Simulation summary

r2SCAN ΔSCF on r2SCAN+rVV10 geometries run on bare MgO(100), surface Mg atom (bonded to 4 O, and to 2 F of the adsorbate; level with the adsorbate-free surface's top heavy atom; one of 2 alike) beside reacted hexafluorobutadiene (split into C4F5 (on Mg and O) and F (on Mg)), coverage 0.71 per nm² (remark: its lab check passed, but had no case like this; its calibration, in a metal, may not carry over; other products may be lower) finished: core-level Mg 2p3/2 binding energy (from the vacuum level of the adsorbate-free surface, calibrated to one measured line) = 54.20 eV